First-principles data

Task: estimate the r2SCAN+rVV10 on r2SCAN geometries result for brittle cleavage along a (0001) sheet of Ni solutes occupying Ru lattice sites in hexagonal Ru in P6_3/mmc, #194 (Ni coverage 3.95 atoms nm⁻² or 1 per 4 primitive 1×1 cells, no net cell charge, cleavage through a 2.13 Å interlayer gap) (remark: not checked against measurements).
Answer: change in unrelaxed cleavage energy per Ni atom with respect to the pristine crystal -0.64 eV, rigid-block cohesive strength estimated at the separation of maximum traction in r2SCAN 39.8 GPa and relative shift of the maximum traction from the pure-crystal value, estimated at the opening of maximum traction in r2SCAN -5.3 %